First-principles data

When the (010) surface of BaPdS$_{2}$ (Cmcm, orthorhombic) is calculated with r²SCAN+rVV10, the E$_{surf}$ is 0.59 J/m^2.